1. Mn substituting for Cu at the Σ5 (310)[001] symmetric tilt grain boundary in θ-CuAl2, 1.1 solute atoms per nm²: DFT (r2SCAN) (remark: may include another fault beside the boundary; the solute's site lies off the boundary plane) minimum Mn-Cu internuclear distance 2.35 angstrom, minimum Mn-Al internuclear distance 2.42 angstrom, Mn solute Bader net charge -1.78 e, expansion normal to the boundary relative to the clean boundary 0.03 angstrom